DFT results

| Crystal | Space group | Method | Volume [Å³/atom] |
|---|---|---|---|
| FeInNbRu | F-43m, cubic | PET-OMat-S (machine-learned potential) | 15.5 |